Relaxed structures from a DFT study of C on Al's site next to Zn on Al's site in Al2O3 (R-3c)

They can include metastable forms, forms that only their symmetry keeps from distorting, and reference structures, such as a clean host or a free molecule. Many lattices were held, and may come from another functional. Learned potentials proposed many of the starting structures, and made any amorphous part.

A supercell with the defect (74 Al, 1 C, 114 O and 1 Zn atoms, charge -1, net moment 1 μB), relaxed in HSE06:
190
Lattice="4.7596 10.9917 -4.3321 7.1393 -9.6178 -4.3321 -11.8989 -1.374 -4.3321" pbc="T T T"
Al -0.001 0.003 -11.066
Al -2.378 -4.122 -10.891
Al 0.005 -2.743 -10.626
Al -2.387 1.372 -10.585
Al 2.372 1.393 -10.581
O -3.161 -5.463 -9.877
O -0.826 -4.11 -9.888
O -3.15 -2.777 -9.875
O 1.669 -2.854 -9.76
O 6.21 -0.003 -9.758
O -0.739 -1.287 -9.722
O 4.032 -1.266 -9.748
O -3.31 0.004 -9.742
O 1.447 -0.013 -9.745
O -0.748 1.241 -9.731
O 4.032 1.258 -9.743
O 1.633 2.79 -9.665
O -3.114 2.859 -9.746
O -0.932 4.095 -9.734
O -3.096 5.385 -9.75
Al -4.677 -5.519 -8.986
Al -0.062 -5.381 -8.954
Al -2.433 -1.459 -8.967
Al 2.38 -1.377 -8.915
Al 7.146 -1.381 -8.909
Al -4.765 2.749 -8.904
Al 0.003 2.715 -8.881
Al 4.755 2.755 -8.895
Al -2.363 6.871 -8.912
Al 2.369 4.118 -8.48
Al -4.768 -8.241 -8.434
Al 2.378 -4.121 -8.433
Al -4.752 0 -8.434
Al -0.02 -0.033 -8.423
Al 4.759 0.001 -8.431
Al 9.517 -0.016 -8.408
Al -2.379 4.111 -8.423
Al -4.756 8.232 -8.425
O -3.847 -9.612 -7.575
O -1.601 -8.48 -7.616
O -6.418 -8.355 -7.582
O -4.154 -6.712 -7.623
O 0.64 -6.699 -7.559
O 3.294 -5.495 -7.58
O -6.167 -5.429 -7.555
O -1.579 -5.163 -7.58
O 0.735 -4.22 -7.565
O 5.488 -4.236 -7.583
O -6.368 -2.633 -7.581
O 3.112 -2.638 -7.577
O 7.856 -2.625 -7.606
O -3.828 -1.38 -7.57
O 0.907 -1.399 -7.575
O 5.668 -1.372 -7.582
O 10.456 -1.367 -7.609
O -1.661 -0.195 -7.561
O -6.398 -0.109 -7.583
O 3.1 -0.117 -7.582
O 7.838 -0.078 -7.634
O 0.702 1.447 -7.552
O -4.031 1.48 -7.576
O 5.485 1.489 -7.585
O 10.244 1.484 -7.575
O -1.468 2.726 -7.579
O 3.306 2.749 -7.573
O -6.217 2.752 -7.571
O 8.061 2.75 -7.58
O -4.025 4.007 -7.579
O 0.719 3.988 -7.561
O 5.51 4.012 -7.564
O -6.363 5.62 -7.637
O -1.64 5.605 -7.595
O 3.105 5.612 -7.564
O -3.822 6.863 -7.59
O -6.405 8.144 -7.584
O -1.648 8.135 -7.588
O -4.033 9.69 -7.582
O -3.726 -4.145 -7.525
O -1.733 -2.832 -7.516
O 0.917 6.894 -7.547
C -2.353 -4.072 -7.318
Zn -2.375 -6.879 -6.884
Al -7.116 -6.855 -6.744
Al 2.359 -6.857 -6.736
Al 0.049 -2.765 -6.688
Al 4.769 -2.752 -6.739
Al -4.747 -2.71 -6.692
Al -7.141 1.376 -6.737
Al -2.384 1.364 -6.74
Al 2.374 1.379 -6.747
Al 7.134 1.374 -6.746
Al -4.757 5.499 -6.746
Al 0.007 5.488 -6.735
Al 4.757 5.49 -6.73
Al -2.39 9.625 -6.743
Al 4.756 -5.502 -6.263
Al -7.134 -1.369 -6.266
Al 2.398 -1.37 -6.259
Al 7.145 -1.37 -6.289
Al -9.525 2.746 -6.283
Al 4.756 2.75 -6.258
Al -4.764 2.761 -6.251
Al -2.376 6.869 -6.261
Al 2.377 -9.614 -6.247
Al -4.745 -5.555 -6.212
Al 0.027 -5.496 -6.19
Al -2.399 -1.336 -6.214
Al 0.001 2.745 -6.25
Al 2.381 6.866 -6.241
Al 7.145 6.866 -6.246
O 4.034 -9.719 -5.422
O 1.647 -8.121 -5.419
O 6.406 -8.14 -5.419
O 3.836 -6.872 -5.415
O 1.679 -5.594 -5.401
O 6.393 -5.623 -5.442
O -5.458 -4.002 -5.434
O -0.688 -4.009 -5.363
O 4.05 -4.009 -5.411
O -8.045 -2.752 -5.426
O -3.301 -2.695 -5.357
O 1.479 -2.741 -5.4
O 6.245 -2.745 -5.395
O -10.238 -1.488 -5.424
O -5.489 -1.472 -5.406
O -0.729 -1.498 -5.424
O 4.048 -1.487 -5.413
O -7.857 0.109 -5.444
O -3.126 0.13 -5.403
O 1.655 0.1 -5.411
O 6.406 0.121 -5.426
O -10.446 1.358 -5.419
O -5.688 1.393 -5.401
O -0.931 1.363 -5.417
O 3.84 1.369 -5.417
O -3.112 2.639 -5.415
O 1.658 2.623 -5.418
O 6.408 2.638 -5.412
O -7.891 2.661 -5.378
O -5.486 4.243 -5.408
O -0.738 4.229 -5.422
O 4.036 4.229 -5.415
O -3.296 5.495 -5.419
O 1.452 5.492 -5.421
O 6.225 5.492 -5.417
O -0.736 6.756 -5.422
O 4.038 6.758 -5.424
O 1.656 8.365 -5.422
O 6.419 8.364 -5.425
O 3.845 9.627 -5.425
O -0.872 -6.833 -5.349
O -3.175 -5.574 -5.304
Al 4.759 -8.248 -4.571
Al 2.41 -4.11 -4.555
Al -9.505 -0.01 -4.573
Al -4.778 0.015 -4.553
Al 0.003 -0.003 -4.572
Al 4.773 0.006 -4.581
Al -2.375 4.125 -4.577
Al 2.383 4.128 -4.574
Al 4.751 8.243 -4.575
Al -2.384 -4.121 -4.541
Al 2.39 -6.865 -4.083
Al 0.008 -2.756 -4.057
Al -4.751 -2.735 -4.058
Al 4.796 -2.741 -4.091
Al -7.145 1.397 -4.097
Al -2.388 1.381 -4.088
Al 2.385 1.371 -4.097
Al 0.017 5.501 -4.082
Al 4.746 5.508 -4.077
O 3.13 -2.856 -3.25
O 0.734 -1.264 -3.251
O -6.214 0.011 -3.251
O -1.461 -0.002 -3.259
O 3.317 -0.01 -3.259
O 0.729 1.251 -3.254
O -1.66 2.854 -3.257
O 0.909 4.077 -3.303
O 3.106 5.368 -3.271
O 3.133 -5.375 -3.249
O 0.943 -4.123 -3.236
O -1.644 -2.851 -3.239
O -4.032 -1.242 -3.236
O -4.047 1.283 -3.25
O 3.116 2.846 -3.249
Al -2.377 -1.368 -2.392
Al 2.391 -1.376 -2.407
Al -0.001 2.746 -2.415
Al 0.006 0.001 -1.924
